DFT results

Within PBEsol, randomly placed Mo atoms on Ni sites in NiAl (Pm-3m) (6.1 per 100 lattice sites, or 12% of the Ni sites) is found to have a typical nearest-neighbour Mo–Mo separation of 3.45 Å, a typical distance d(Mo–Ni) to the closest Ni atom of 2.86 Å, a typical distance d(Mo–Al) to the closest Al atom of 2.55 Å, a typical nearest-neighbour Ni–Ni separation of 2.81 Å, a typical distance d(Ni–Al) to the closest Al atom of 2.45 Å and a typical nearest-neighbour Al–Al separation of 2.81 Å.